When Sc4SiC2Sb (P-6m2) is calculated with DFT-r2SCAN, the quadrupole coupling size (Sb) is 481 MHz and the highest NQR line (Sb) is 144 MHz. When Sr2Mg (I4/mmm) is calculated with DFT-r2SCAN, the nearest neighbours (Sr–Mg) is 3.63 Å. When MnAgZn2 (P4/mmm) is calculated with DFT-r2SCAN, the permittivity at 633 nm (ε1) is -10 and the permittivity at 633 nm (ε2) is 11. We ran GW (G0W0@r2SCAN) on BaNi2Sn2O7 (I4/mmm) and found that its calculated band gap is 2.46 eV. We ran DFT-r2SCAN on NaLi3Ce2Se6 (C2/m) and found that its electrons per atom (filled shells, Ce 5d) is 2.2, its electrons per atom (filled shells, Ce 4f) is 1.0, its band centre from the valence band top (filled shells, Ce 4f) is -0.91 eV, its electrons per atom (filled shells, Se 4p) is 4.7 and its band centre from the valence band top (filled shells, Se 4p) is -1.63 eV. We ran DFT-r2SCAN on Ga2Ni9Cr (P4/mmm) and found that its states at the Fermi level is 0.83 per eV per atom. We ran DFT-r2SCAN on RhMgSi (Pnma) and found that its mean Bader charge (Mg) is 1.63 e, its mean Bader charge (Rh) is -1.62 e and its mean Bader charge (Si) is -0.01 e. We ran DFT-r2SCAN on Al2Mo (Cmcm) and found that its shear modulus is 109 GPa, its Young's modulus is 265 GPa, its Poisson ratio is 0.22, its density is 5.53 g/cm³, its hydrostatic bulk modulus is 156 GPa and its universal anisotropy index is 0.98. When Au11PtSr (C2/m) is calculated with DFT-r2SCAN, the interband ε2 (3 eV) is 11 and the interband ε2 (5 eV) is 5.4. We ran DFT-r2SCAN on Al2ScNa3Se6 (C2/m) and found that its mean Bader basin volume (Na) is 9.5 Å³, its mean Bader basin volume (Sc) is 10.7 Å³, its mean Bader basin volume (Al) is 5.8 Å³ and its mean Bader basin volume (Se) is 35.0 Å³. When SnCs2ICl3 (I4mm) is calculated with r2SCAN+rVV10, the energy of formation is -1.73 eV per atom. When ordered HgSe0.2S0.8 (P3m1) is calculated with r2SCAN+rVV10, the shear modulus is 12.8 GPa, the Young's modulus is 35.9 GPa, the Poisson ratio is 0.40, the density is 7.65 g/cm³, the hydrostatic bulk modulus is 59.3 GPa and the universal anisotropy index is 0.36. When Cr2IrB2 (Pnnm) is calculated with DFT-r2SCAN, the volume is 10.2 Å³ per atom. We ran DFT-r2SCAN on La2Ir (P42/mnm) and found that its reflectance (450 nm) is 36 %, its reflectance (550 nm) is 40 %, its reflectance (633 nm) is 61 % and its reflectance (650 nm) is 63 %. We ran r2SCAN+rVV10 on dicopper telluride (C2/m) and found that its elastic constant (C44) is 12.7 GPa, its elastic constant (C55) is 11.8 GPa, its elastic constant (C66) is 43.6 GPa, its elastic constant (C15) is 9.8 GPa, its elastic constant (C25) is -4.5 GPa and its elastic constant (C35) is 0.6 GPa. We ran DFT-r2SCAN on Na2(BrO3)(ClO3) (P21) and found that its volume is 14.5 Å³ per atom. When Zr4CN (I41md) is calculated with DFT-r2SCAN, the mean interband ε2 from 800 to 2500 nm is 22. When ordered In0.75Ga0.25N (Cm) is calculated with DFT-r2SCAN, the mean Bader basin volume (In) is 15.1 Å³, the mean Bader basin volume (Ga) is 10.3 Å³ and the mean Bader basin volume (N) is 15.0 Å³. When YPd5As2 (Immm) is calculated with DFT-r2SCAN, the width of hyperbolic range is 0.00 eV and the mean interband ε2 from 800 to 2500 nm is 36. When GaFe7 (I4/mmm) is calculated with DFT-r2SCAN, the absorption of a small sphere in water (400 to 700 nm) is 16 μm²/μm³ and the absorption of a small sphere in water (700 to 1350 nm) is 5.1 μm²/μm³. When KAgHgBr4 (P21/m) is calculated with r2SCAN+rVV10, the field gradient Vzz (K) is -0.69 ×10²¹ V/m², the field gradient's asymmetry (K) is 0.01, the quadrupole coupling size (K) is 1.01 MHz, the highest NQR line (K) is 0.505 MHz, the field gradient Vzz (Ag) is -3.70 ×10²¹ V/m² and the field gradient's asymmetry (Ag) is 0.63. We ran DFT-r2SCAN on Pt3YAs (I4mm) and found that its unscreened plasma energy of free electrons is 3.88 eV, its lowest plasmon is 14.58 eV, its plasmonic quality −ε1/ε2 at 633 nm is 0.21, its sunlight absorbed by an opaque piece is 45 %, its daylight through a 10 nm film is 28 % and its width of hyperbolic range is 0.00 eV. We ran DFT-r2SCAN on Rh3YbB2 (P6/mmm) and found that its sizes of spin moments (with spin-orbit coupling, Yb) is 0.21 μB. When MoNb7 (I4/mmm) is calculated with DFT-r2SCAN, the volume is 17.7 Å³ per atom. When K2CdSbS4H (P-1) is calculated with r2SCAN+rVV10, the shear modulus is 11.1 GPa, the Young's modulus is 28.8 GPa, the Poisson ratio is 0.29, the density is 3.20 g/cm³, the hydrostatic bulk modulus is 22.7 GPa and the universal anisotropy index is 0.58. We ran r2SCAN+U on CrBaF4 (C2/m) and found that its elastic constant (C46) is -3.0 GPa. We ran DFT-r2SCAN on GaIr2LaCa (Imm2) and found that its mean interband ε2 from 800 to 2500 nm is 30. When MgCs2H4 (Pnma) is calculated with DFT-r2SCAN, the elastic constant (C44) is 7.6 GPa, the elastic constant (C55) is 8.6 GPa and the elastic constant (C66) is 8.5 GPa. When C14H13N3O4S2 (P-1) is calculated with DFT-r2SCAN, the r2SCAN gap without the coupling is 2.15 eV. We ran DFT-r2SCAN on Al2Ga2Sr (I4/mmm) and found that its mean Bader charge (Sr) is 1.36 e, its mean Bader charge (Ga) is -1.16 e and its mean Bader charge (Al) is 0.47 e. When V4MgO8 (Pm) is calculated with r2SCAN+U, the mean Bader charge (Mg) is 1.75 e, the mean Bader charge (V) is 2.07 e and the mean Bader charge (O) is -1.26 e. When AuFeY2 (P4/mmm) is calculated with DFT-r2SCAN, the states at the Fermi level is 0.80 per eV per atom.